DFT results

Within PBEsol, MnRu2Co [I4/mmm] (on the lattice of MnFe2Co) (remark: doubtful) is found to have a mean distance to the nearest neighbour of 2.454 Å and a mean distance from the Ru site to its 12 nearest neighbours of 2.461 Å.
Within PBEsol, wurtzite ZnS (biaxially strained by +1.5% in the (11-20) plane) is found to have a lattice constant a of 3.812 Å, a lattice constant c of 6.299 Å, a density of 4.138 g/cm³, a mean distance to the nearest neighbour of 2.328 Å, a shortest distance from Zn to its first shell of neighbours of 2.328 Å and a longest distance from Zn to its first shell of neighbours of 2.343 Å. Experimentally, unstrained ZnS (wurtzite 2H, P63mc) has a density of 4.09 g/cm³ (X-ray density). Experimentally, unstrained ZnS (wurtzite, P63mc) has a = 3.811, c = 6.234 Å (300 K).
Within rev-vdW-DF2, Ti3MoSe8 [P-3m1, #164] is found to have a density of 5.728 g/cm³, a mean distance to the nearest neighbour of 2.553 Å, a lattice constant a of 3.471 Å, a lattice constant c of 24.21 Å and a mean distance from the Mo site to its 6 nearest neighbours of 2.578 Å.
Within M11-L, WRuCoSi3 [Pmm2] is found to have a density of states within about 0.2 eV of the Fermi level of 0.384 states/eV per atom.
Within r2SCAN+D3(BJ), C5H8BrIN2OTe [P-1, #2] is found to have a volume of 14 Å³ per atom.
Within HSE06, Sn4Se3SC4N4F4 [Pm] (+0.75% biaxial strain in the (001) plane) is found to have a calculated smallest direct gap of 3.588 eV.
HfNbRuNi [P4mm, #99] was studied in PBEsol, where its density equals 11.67 g/cm³, its mean distance to the nearest neighbour equals 2.692 Å, its lattice constant a equals 3.115 Å, its lattice constant c equals 6.325 Å and its mean distance from the Nb site to its 8 nearest neighbours equals 2.695 Å.
TiPt2Se6 [C2/m, #12] was studied in HSE06+D3(BJ), where its calculated band gap equals 0.6 eV.